Q: What does r2SCAN meta-GGA give for Mn4FeGe(010) (space group Cmmm)?
A: The r²SCAN ΔE_ads(H) is -0.45 eV, the r²SCAN ΔE_ads(N) is -1.99 eV and the E_ads(H) − E_ads(N) (r2SCAN) is 1.55 eV.

Q: What does r2SCAN meta-GGA give for the (20-1) surface of Ba3Hg8Sn3 (space group C2/m)?
A: The r2SCAN molecular adsorption energy of NH3 is -0.62 eV.